DFT results

| Crystal | Space group | System | Theory | Magnitude of the slip vector [Å] |
|---|---|---|---|---|
| cubic aluminum arsenide | F4̄3m, no. 216 | 1/6[112̄](111) slip, glide set, εxx = εyy = −2% with z along the slip-plane normal | r2SCAN | 2.272 |
| tetragonal titanium dioxide | P4₂/mnm, no. 136 | slip on (001) with slip vector [110], d = 1.48 Å between the atomic planes on either side of the cut | r2SCAN | 6.500 |
| orthorhombic nickel germanide | Pnma, no. 62 | slip on (101) with slip vector [010], interplanar spacing at the slip plane 1.47 Å, lattice parameters b < a < c | r2SCAN | 3.446 |
| hexagonal tungsten carbide | P6̄m2, no. 187 | slip on (011̄0) with slip vector [0001] | r2SCAN | 2.836 |
| AuSn | P63/mmc | slip by [0001] on (11-20), between atomic planes 2.18 Å apart | r2SCAN | 5.607 |
| SiC | P63mc | slip by 1/3[2-1-10] on (0001), 4H polytype, in the shuffle set, under 2% compressive biaxial strain in the plane | r2SCAN | 3.016 |
| cubic zinc selenide | F4̄3m, no. 216 | 1/2[11̄0](111) slip, shuffle set | r2SCAN | 4.007 |